hP12-WB2 (P63/mmc), at 8 GPa / rev-vdW-DF2 / density of states within about 0.4 eV of the Fermi energy: 0.269 states/eV per atom
ZrPtPd₂Ge₂ (P2/m) / PBEsol / density of states within about 0.4 eV of the Fermi energy: 0.596 states/eV per atom
MnFePt (Fmm2), -4.5% axial strain along [001] at fixed cross-section / PBE / density of states within about 0.4 eV of the Fermi energy: 1.040 states/eV per atom / maximum local spin moment: 2.304 μB / uniaxial tensile stress (negative in compression): -12.83 GPa
W2GeSiO8 (P3m1) / r2SCAN / density of states within about 0.4 eV of the Fermi energy: 0.232 states/eV per atom
SnGeGaSb3S8 (Pm) / r2SCAN / density of states within about 0.4 eV of the Fermi energy: 0.177 states/eV per atom
Hf5ZrN6 (P2/m) / PBE / density of states within about 0.4 eV of the Fermi energy: 0.292 states/eV per atom
GeSi₅C₅Sn (Cm) / PBEsol (remark: doubtful) / density of states within about 0.4 eV of the Fermi energy: 0.091 states/eV per atom
TiVO₄ (I4₁md), under biaxial strain of +0.75% in the (001) plane / PBEsol / density of states within about 0.4 eV of the Fermi energy: 0.346 states/eV per atom / spin polarization near E_F: 79.13 % / maximum local spin moment: 0.938 μB / elastic strain energy: 1.206 meV per atom / mean in-plane stress σ_∥ (positive = tensile): 2.849 GPa
Co4NiSi10 (Immm) / PBEsol / density of states within about 0.4 eV of the Fermi energy: 0.291 states/eV per atom
WMoN2 (Pnnm) / PBE (remark: doubtful: the cells may differ in a second way, such as a distortion that only some of them made, so their differences needn't come from the stated change) / density of states within about 0.4 eV of the Fermi energy: 0.441 states/eV per atom
Na4Fe3ZnAs4 (Pmm2), +1% uniaxial strain along [100] / WC / density of states within about 0.4 eV of the Fermi energy: 0.653 states/eV per atom / spin polarization near E_F: -30.84 % / maximum local spin moment: 2.437 μB
Na2NiCl4 (I41/amd), no spin / PBEsol (remark: doubtful) / density of states within about 0.4 eV of the Fermi energy: 0.934 states/eV per atom
LiMn₂Te₄ (Fd-3m) / rSCAN / density of states within about 0.4 eV of the Fermi energy: 0.371 states/eV per atom / spin polarization near E_F: 89.66 % / maximum local spin moment: 3.743 μB
CsCd₁₃ (Fm-3c) / PBEsol (remark: doubtful) / density of states within about 0.4 eV of the Fermi energy: 0.279 states/eV per atom
Pt2GeSi (Pmc21), +1.5% uniaxial strain along [010], other dimensions held / PBEsol / density of states within about 0.4 eV of the Fermi energy: 0.270 states/eV per atom / elastic strain energy: 2.677 meV per atom / uniaxial tensile stress (negative in compression): 3.586 GPa
Pb₂Si₄C₅Ge (P3m1) / r2SCAN+rVV10 / density of states within about 0.4 eV of the Fermi energy: 0.138 states/eV per atom